β-tin Si(001) surface, 9.8 Å film | RPBE (remark: doubtful) | average DOS within approximately ±0.2 eV of the Fermi level 0.375 states/eV per atom
Ga-I(001) surface, 11.6 Å film | PBE (remark: doubtful) | average DOS within approximately ±0.2 eV of the Fermi level 0.254 states/eV per atom
Cu2STe (space group P4mm, No. 99) | PBE+D3 | average DOS within approximately ±0.2 eV of the Fermi level 0.609 states/eV per atom | Fermi velocity averaged over the Fermi surface 4.443 10⁵ m/s
TaW(110) surface (space group Pm-3m, No. 221), 11.5 Å film | PBE | average DOS within approximately ±0.2 eV of the Fermi level 0.798 states/eV per atom
NaSmS2 (space group R-3m, No. 166) | LDA | average DOS within approximately ±0.2 eV of the Fermi level 2.269 states/eV per atom | Fermi velocity averaged over the Fermi surface 0.626 10⁵ m/s | spin polarisation of the electronic states near the Fermi level 100 % | largest single-site spin moment (m_max) 5.157 μB
TiFe, thin (110)-oriented layer, about 8 Å thick, with Os for the outermost Fe | r²SCAN | average DOS within approximately ±0.2 eV of the Fermi level 0.707 states/eV per atom
VW2Si6 (space group Immm), (001) surface, 19.0 Å film | PBEsol | average DOS within approximately ±0.2 eV of the Fermi level 0.446 states/eV per atom
HfNi2Si2(100) surface (space group I4/mmm, No. 139), 3.7 Å film | PBE | average DOS within approximately ±0.2 eV of the Fermi level 0.600 states/eV per atom
Ni3S2, thin (10-11)-oriented layer, about 12 Å thick, with Ga for the outermost Ni | revPBE | average DOS within approximately ±0.2 eV of the Fermi level 0.461 states/eV per atom
RuRhAgAl (space group F-43m) | r²SCAN | average DOS within approximately ±0.2 eV of the Fermi level 1.138 states/eV per atom | Fermi velocity averaged over the Fermi surface 3.048 10⁵ m/s
BaSr(010) surface (space group Cmmm, No. 65), 13.4 Å film | revPBE+D3(BJ) | average DOS within approximately ±0.2 eV of the Fermi level 1.175 states/eV per atom
VWN2(100) surface (space group Imm2, No. 44), 5.7 Å film | PBE | average DOS within approximately ±0.2 eV of the Fermi level 0.701 states/eV per atom
TaVC2 (space group P4/mmm, No. 123) | PBE | average DOS within approximately ±0.2 eV of the Fermi level 0.492 states/eV per atom | Fermi velocity averaged over the Fermi surface 5.308 10⁵ m/s
orthorhombic Ag3Sn(001) surface, 15.8 Å film | optB88-vdW | average DOS within approximately ±0.2 eV of the Fermi level 0.300 states/eV per atom
VW2N3 (space group Amm2), (010) surface, 8.5 Å film | PBE | average DOS within approximately ±0.2 eV of the Fermi level 0.496 states/eV per atom
WN, thin (11-20)-oriented layer, about 7 Å thick, with Cr for the outermost W | vdW-DF-cx | average DOS within approximately ±0.2 eV of the Fermi level 0.412 states/eV per atom | spin polarisation of the electronic states near the Fermi level 58.41 % | largest single-site spin moment (m_max) 2.515 μB
In2Ga (space group I4/mmm), (001) surface, 12.6 Å film | PBE | average DOS within approximately ±0.2 eV of the Fermi level 0.399 states/eV per atom
C49 ZrSi2(001) surface, 5.5 Å film | LDA | average DOS within approximately ±0.2 eV of the Fermi level 0.527 states/eV per atom
Co (space group Fd-3m, No. 227) | PBEsol | average DOS within approximately ±0.2 eV of the Fermi level 1.211 states/eV per atom | spin polarisation of the electronic states near the Fermi level -70.79 % | largest single-site spin moment (m_max) 1.763 μB; vs lab value: Co (phase not stated): ordered moment 1.71 μB (for Co, net of 3d and 4s parts, neutron diffraction)
IrCo2Ni(110) surface (space group Pmmm, No. 47), 4.2 Å film | PW91 (remark: not the ground state) | average DOS within approximately ±0.2 eV of the Fermi level 1.450 states/eV per atom | spin polarisation of the electronic states near the Fermi level -50.69 % | largest single-site spin moment (m_max) 1.848 μB
WC-type NbN(11-20) surface, 10.3 Å film | LDA | average DOS within approximately ±0.2 eV of the Fermi level 0.482 states/eV per atom
SnGe (space group Fmmm, No. 69) | r²SCAN | average DOS within approximately ±0.2 eV of the Fermi level 0.344 states/eV per atom | Fermi velocity averaged over the Fermi surface 9.555 10⁵ m/s
khatyrkite (Al2Cu), (101) slab, 7.5 Å film | PBEsol | average DOS within approximately ±0.2 eV of the Fermi level 0.362 states/eV per atom
PtNi2(110) surface (space group I4/mmm, No. 139), 3.7 Å film | PBEsol | average DOS within approximately ±0.2 eV of the Fermi level 1.674 states/eV per atom | spin polarisation of the electronic states near the Fermi level -62.23 % | largest single-site spin moment (m_max) 0.766 μB